* isolated system of one neutral chromium atom and one neutral lead atom, lowest electronic state identified: scalar-relativistic r²SCAN energy gap between the two lowest electronic configurations found at 1.4 Å 0.05 eV, energy gap between the two lowest electronic configurations found at 1.5 Å 0.32 eV, energy gap between the two lowest electronic configurations found at 1.6 Å 0.93 eV, energy gap between the two lowest electronic configurations found at 1.8 Å 0.81 eV, energy gap between the two lowest electronic configurations found at 2 Å 0.58 eV, energy gap between the two lowest electronic configurations found at 2.2 Å 0.15 eV
* atomic B adsorbed on Ir(211): rev-vdW-DF2 (remark: this method missed its lab check) formation energy relative to BH₃(g) and H₂(g) -2.22 eV
* β-Ga2O3 (C2/m), Al on Ga's site next to a vacancy of Ga, charge -1, spin 1, on the Ga site with 4 O at a mean 1.84 Å and the Ga site with 4 O at a mean 1.84 Å, about C2h symmetry, nucleus: Ga with 4 O at 1.82 to 1.88 Å, 3.23 Å from the atom with the most spin, mean of 4 alike: DD-PBE0 on HSE06 geometries nuclear quadrupole coupling constant (NQCC) of gallium-69 15.4 MHz, site spin magnetisation (Voronoi-cell integration) -0.001 electrons
* Fe(NO)₂⁺ → Fe(NO)⁺ + NO (gas phase): ωB97M-V//ωB97X-D3(BJ) (remark: not checked against measurements; unsure, as CCSD(T) disagrees; spin-contaminated) E_diss at 0 K 1.42 eV
* gaseous trifluoroiodomethane (CF3I), C atom (bonded to 3 F and I), isolated gas-phase molecule: RPBE ΔSCF on r²SCAN+rVV10 geometries C 1s binding energy (referenced to the vacuum level, calibrated to one measured line) 298.63 eV, C 1s CLS relative to C coordinated to 4 H in an isolated CH₄ molecule 7.79 eV
* a free-standing (111) film of 10 cation layers cut from polar orthorhombic (Pca21) ZrO2, polar axis c, with 1 × (OH⁻ added on the positive face and H⁺ added on the negative face) per 46 Å² cell: PBEsol on r²SCAN+rVV10 geometries (remark: not checked against measurements) surface energy per unit area (mean of both faces, relative to the crystal and free H2O at 0 K) 0.93 J/m2, energy with respect to the bulk monoclinic (P21/c) phase and isolated H₂O at 0 K 185.1 meV per cation, relative energy of the parent bulk polymorph, referenced to bulk monoclinic P21/c 52.3 meV per cation, E_ads per charge pair put on the faces of the bare film by taking up H₂O (negative if favourable) -2.895 eV
* AlMe3 adsorbed on amorphous SiO2 with 4.1 OH per nm², coverage 0.69 per nm², reacted: split into AlC2H6 (on O) and CH3 (on Si), 1 Al-C bond opened: HSE06-D3//r²SCAN+rVV10 (remark: the same calculation in r2SCAN+rVV10 missed its lab check; one small patch, and a learned potential made the glass; counts from the monomer, though the vapour can be largely dimers; the surface is metastable, as it has a lower form; other products may be lower) reactive adsorption energy E_ads vs. gas-phase adsorbate (more negative = stronger binding) -2.35 eV
* L21 AlNbRu₂: TASK (remark: not checked against measurements; it has a gap in HSE06, so may be no metal) specific Sharvin conductance, (001) plane 0.0175 ×10¹⁵ S/m², specific Sharvin conductance, (110) plane 0.0189 ×10¹⁵ S/m², specific Sharvin conductance, (111) plane 0.0197 ×10¹⁵ S/m², ballistic conductance per area, mean over all planes 0.0188 ×10¹⁵ S/m²
* gaseous Co(CO)2(NO)(N2), name: dicarbonyl(dinitrogen)(nitrosyl)cobalt: ωB97X-D3(BJ) distance from central Co to ligand C 1.848 Å, length of the shortest bond between central Co and ligand N 1.702 Å, longest centre–ligand distance r_max(Co–N) 1.996 Å, C-Co-C bond angle 103 deg, θ_min(C–Co–N) 101 deg, maximum C-Co-N angle 117 deg
* gamma-Rh₂SrAs₂, crystal structure from r2SCAN: r²SCAN + spin-orbit coupling mean Fermi velocity v_F 5.03 ×10⁵ m/s
* α-quartz GeO2 (P3121), B on Ge's site, charge +1, spin 1, about C1 symmetry, nucleus: O with 1 B at 1.38 Å and 1 Ge at 1.76 Å, 2.38 Å from the atom with the most spin: DFT-HSE06 (remark: a lower, rearranged state exists) ¹⁷O principal hyperfine coupling constant (smallest in magnitude) 0.25 MHz, ¹⁷O HFC principal value A_ii (second largest in magnitude) -6.93 MHz, ¹⁷O A-tensor eigenvalue of largest magnitude -12.0 MHz, core-polarisation term of the isotropic ¹⁷O HFCC 5.58 MHz
* first-order saddle point on the gas-phase ligand-exchange pathway from Rh(CH₂CHCH₂)(CO)₂ + Al(CH₃)₃ to Rh(CH₃)(CO)₂ + Al(CH₂CHCH₂)(CH₃)₂, 2-step reaction in the singlet state, step 1: ωB97X-D3(BJ) magnitude of the imaginary wavenumber 137 cm-1, Rh···Al separation in the additional bonding contact between the reactants 2.67 Å, Rh-Al MBO (additional reactant–reactant bond) 0.20, Hirshfeld partial charge summed over the first reactant's atoms 0.21 e
* 4H-SiC, interstitial carbon (Cᵢ), ground-state configuration in each charge state: DD-r²SCAN (remark: not checked against measurements) lowest diagonal component of the elastic dipole tensor in its principal axes, for charge state +2 and a Fermi level at the valence band edge (positive if it swells the crystal) 8.7 eV, second-largest principal value of the elastic dipole tensor P_ij at q = +2 with the Fermi level at the valence band edge (positive sign for expansion) 15.9 eV, largest elastic dipole eigenvalue at charge +2, Fermi energy at the valence-band maximum (positive if the lattice expands) 24.4 eV
* O vacancy near the amorphous ZrO₂/amorphous Al₂O₃ interface, depth 1.8 Å from interface 1 into amorphous ZrO₂, site bonded to 4 Zr, E_F at VBM(a-ZrO₂), relative to gas-phase O₂ molecules: DFT-r2SCAN (remark: one site in one model; a lower structure may be missing; not checked against measurements) defect formation energy E_f for q = +2 -1.63 eV
* amorphous TiO2 with 4.1 OH per nm², carrying the product of Ru(dmbd)(CO)3 → Ru(dmbd)(CO)2* + CO, reaction Ru(dmbd)(CO)2* + H2 → RuH(CO)2(dmbd·H)* (and then RuC8H12O2 leaves to the gas), 1.46 nm² cell: rev-vdW-DF2//r²SCAN+rVV10 (remark: not checked against measurements; one patch of a glass that a learned potential made) energy change of reaction from isolated reactants to adsorbed products -0.40 eV, reaction energy from the separated reactants to the separated products 0.35 eV, energy of desorption of the volatile product 0.75 eV
* decomposition of adsorbed CH₃C(CH₂)NC(CH₂)N to adsorbed CH₃CCH₂ and adsorbed CH₂C(N)N on Ni/Si-terminated NiSi(111): harmonic transition-state theory on rev-vdW-DF2 (remark: this method missed its lab check on barriers) log10 of the forward rate constant in s⁻¹ at 200 °C 0.3, log10 of the forward rate constant in s⁻¹ at 300 °C 2.7, log10 of the forward rate constant in s⁻¹ at 400 °C 4.4, log10(k_rev/s⁻¹) at 300 °C, per site at unit coverages -4.7
* Pca2₁ Hf₀.₅Zr₀.₅O₂ with 9.38% Pb on cation sites, compensated by vacancies on 4.69% of O sites, unstressed, one Zr₁₅Hf₁₄Pb₃O₆₁ special quasi-random structure, single-domain, long axis labelled 1, positive 3 along the polarization relative to the fluorite parent phase: r²SCAN+rVV10 clamped-ion piezoelectric constant e33 0.63 C m⁻², e33, ionic part -2.15 C m⁻², unrelaxed-ion elastic constant C33 398 GPa
* orthorhombic antipolar ZrO₂ (space group No. 61, Pbca) containing tin on 37.5% of its cation sites, zero stress, one Zr₂₀Sn₁₂O₆₄ special quasirandom structure (SQS): DFT-PBEsol (remark: not checked against measurements) minimum pseudocubic lattice parameter 5.021 Å, middle pseudocubic lattice parameter 5.076 Å, longest pseudocubic axis 5.231 Å
* reaction MoO₂Cl₂* + H* → MoO₂Cl* + HCl* on Mo(110) precovered with 10.7 H per nm², cell cross-section 1.12 nm^2: optB88-vdW//rev-vdW-DF2 (remark: the same calculation in rev-vdW-DF2 missed its lab check on clean surfaces' barriers; only an estimate, as no saddle converged; the clean surface's value is doubtful) transition-state destabilisation relative to the clean surface, both energies referenced to the gas (positive = less stable) 0.78 eV
* diamond (C), substitutional chlorine (Cl_C), charge +2, spin 1/2, about C3v symmetry, nucleus: C with 4 C at 1.54 to 1.55 Å, 2.54 Å from the atom with the most spin, mean of 6 alike: DFT-HSE06 smallest-magnitude principal value of the ¹³C hyperfine tensor 5.30 MHz, A(¹³C) principal value (second largest in magnitude) 5.56 MHz, principal ¹³C hyperfine coupling constant of largest magnitude 8.69 MHz, core spin-polarisation contribution to the ¹³C Fermi contact term -0.69 MHz
* the gas-phase dissociation VI3 → VI2 + I: r²SCAN-D4//ωB97X-D3(BJ) (remark: not checked against measurements) D_0 2.35 eV
* P-doped amorphous SiO2 (PSG) with eight Si atoms for every P atom (simulation cell Si₃₂P₄O₇₄), reaction Si-O + NH3 → Si-NH2 + H-O of one molecule with one Si-O bond, one bond chosen as representative, 1.61 Å long, coordination 4 O at the attacked Si and 2 Si at the leaving O, angle at that O 156°: PBE0-D3(BJ) on r²SCAN+rVV10 geometries (remark: barely checked against measurements; the glass is a bond-switching model; probably about 0.2 eV too low, to judge by coupled cluster on molecules; the attacked bond doesn't fully break; a higher saddle may lie on the way) E(TS) − E(free molecule) − E(empty glass) 2.08 eV, reaction barrier measured from the molecule's most stable state beside the bond 2.22 eV
* freestanding (011)-oriented Hf₀.₅Zr₀.₅O₂ thin film 12 cation layers thick, cut from the ferroelectric orthorhombic Pca2_1 phase, bulk P ∥ c, alternating Hf/Zr planes, unpassivated, faces labeled by P as cut: LDA on r²SCAN+rVV10 geometries (remark: not checked against measurements) relative energy of the parent bulk polymorph, referenced to bulk monoclinic P21/c 43.3 meV per cation
* reaction WO2Cl2(g) + 5 SiH3CH3(g) → WSi2(s) + SiCl2(g) + 2 SiO(g) + 15/2 H2(g) + 5 CH3(g): ωB97M(2) with measured sublimation enthalpies and rev-vdW-DF2's formation energy of the solid (remark: the same calculation in ωB97M-V missed its lab check) reaction enthalpy ΔH at T = 298 K 12.60 eV